extra H atom at an interstitial site in an amorphous Ta2O5 stack between TiN(001) electrodes, O-enriched by 5.2 per nm², in the electrode, 3.3 Å from interface 1, 8.6×10¹³ cm⁻² / hybrid DFT (HSE06) (remark: one site in one model; not checked against measurements) / ΔEf at the gate-electrode Fermi level, H2 molecules as reference 2.34 eV
Mg at Hf's lattice site in an m-HfO2(010) stack between Mo(110) electrodes, interface 1, 2.8 Å from the electrode's outermost plane, site bonded to 1 Mo and 5 O, 9.4×10¹³ /cm² / LAK (remark: one site in one model; includes another atom's leaving its site; not checked against measurements) / defect formation energy at the electrode's EF, with hcp Mg and hcp Hf as reservoirs 1.28 eV